Computed values

PBEsol ΔSCF on r2SCAN geometries run on IGZO (space group P2/m), substitutional Sn on the Ga site, Ga and Zn ordered in rows, charge +1, atom: O with 1 Ga at 1.92 Å, 2 Zn at 2.04 Å and 1 Sn at 2.12 Å, 2.1 Å from the defect (remark: such values missed their lab check) finished: O 1s core-level shift relative to the same site in the perfect crystal = 0.87 eV, O 1s core-level shift with respect to the site-averaged pristine bulk value = 0.96 eV